When MnAs [P63/mmc] is calculated with DFT (r2SCAN), the N(E) within ~0.4 eV of E_F is 0.474 states/eV per atom, the spin polarisation of the electronic states near the Fermi level is -7.03 % and the max. atomic spin moment m_s is 3.142 Bohr magnetons. Experimentally, it has an ordered moment of 3.5 μB (NiAs type, powder, for Mn, 130 K, magnetic form factor extrapolated to zero scattering vector, neutron diffraction).
When ordered LuAuSn0.5Ge0.5 [P3m1] (2 + 2 superlattice) is calculated with rev-vdW-DF2, the N(E) within ~0.4 eV of E_F is 0.187 states/eV per atom.
When Heusler Co2MnSb is calculated with DFT (r2SCAN), the N(E) within ~0.4 eV of E_F is 0.214 states/eV per atom, the spin polarisation of the electronic states near the Fermi level is 87.92 % and the max. atomic spin moment m_s is 3.660 Bohr magnetons.
We ran DFT-PBE on SrLaPd4Ge4 [P4/mmm] (1 + 1 superlattice) and found that its N(E) within ~0.4 eV of E_F is 0.605 states/eV per atom.